{"formula": "Cs₄ZnCdSb₂H₂", "sg": "Pm", "xc": "HSE06", "d_min(Cd–first shell) [Å]": 1.870, "longest Cd bond length in the first coordination shell [Å]": 1.870}
{"formula": "Rb₂PbCd₂Se₄", "sg": "C2/m", "xc": "r2SCAN", "d_min(Cd–first shell) [Å]": 2.587, "longest Cd bond length in the first coordination shell [Å]": 2.801}